Computed values

tetragonal Ir1 Mn1 Mo1 Ta1 (P4₂/mmc) by DFT-r2SCAN (remark: doubtful) => magnetic moment 0.8 μB per atom
orthorhombic Co1 Ni7 Pd3 Pt1 (Pmm2), cell parameters taken from Fe₃CoPtNi₇ by DFT-HSE06 => magnetic moment 0.8 μB per atom
Sr8Ir4CoPd3 (R3m) by DFT-PBEsol => magnetic moment 0.1 μB per atom
tetragonal Co1 Cu1 Ti4 (P4/mmm), -1% (110) biaxial strain by DFT-PBEsol => magnetic moment 0.0 μB per atom
monoclinic S8 Ta2 Ti1 V1 (P2/m) by HSE06+D3(BJ) => magnetic moment 0.2 μB per atom
FeB-type MnB (Pnma) by AM05 => magnetic moment 0.9 μB per atom [experimental value: saturation moment per atom = 0.96 μB (extrapolated to 0 K)]
cubic La1 O6 Os1 Ra2 (Fm3̄m), +3% (001) biaxial strain by MS1 => magnetic moment 0.3 μB per atom
rhombohedral Ni3 Pd3 Pt2 (R3m), at p = 12 GPa by DFT-PBEsol => magnetic moment 0.4 μB per atom
cubic tetramanganese nitride (Pm3̄m) by DFT-HSE06 => magnetic moment 2.7 μB per atom [experimental value: saturation moment per atom = 0.194 μB]
cubic Cr1 Mn1 W2 (Fm3̄m), cell parameters taken from Nb₂CrMn by WC => magnetic moment 0.0 μB per atom
cubic Fe4 In1 Ti1 (F4̄3m), +2.4% (111) biaxial strain by DFT-PBEsol (remark: doubtful) => magnetic moment 1.0 μB per atom
cubic F6 Hf1 Mn1 (Fm3̄m), noncoplanar tetrahedral spin state by DFT-HSE06 => magnetic moment 0.0 μB per atom